Ga2In3AsSb4 (R3m)
functional: DFT (PBEsol)
density of states within about 0.2 eV of the Fermi level: 0.042 states/eV per atom

MgCd2SnSe4 (Imm2)
functional: mBEEF
density of states within about 0.2 eV of the Fermi level: 0.065 states/eV per atom

CuCo3MoTa (R3m)
functional: DFT-LDA
remark: doubtful: the result may owe much to the strain of another method's geometry
density of states within about 0.2 eV of the Fermi level: 1.777 states/eV per atom
spin polarisation near the Fermi level: -19.12 %
largest spin moment on one atom: 0.532 μB

Nb3TaAsP3 (Cm), under 15 GPa
functional: rSCAN
density of states within about 0.2 eV of the Fermi level: 0.117 states/eV per atom

Pd5NiSi3 (I-4m2), ε_[100] = -0.5%, uniaxial
functional: DFT (PBEsol)
density of states within about 0.2 eV of the Fermi level: 0.475 states/eV per atom
energy relative to the unstrained cell: 0.245 meV/atom
uniaxial stress, positive in tension: -0.845 GPa

NiCoFe5Mn (Immm), (001) biaxial strain, ε = +3%
functional: DFT-LDA
density of states within about 0.2 eV of the Fermi level: 1.278 states/eV per atom
spin polarisation near the Fermi level: -4.12 %
largest spin moment on one atom: 2.413 μB

SiSTe (P2/m)
functional: rVV10
density of states within about 0.2 eV of the Fermi level: 0.217 states/eV per atom

Sn4GeSi3 (P3m1)
functional: DFT (PBEsol)
density of states within about 0.2 eV of the Fermi level: 0.284 states/eV per atom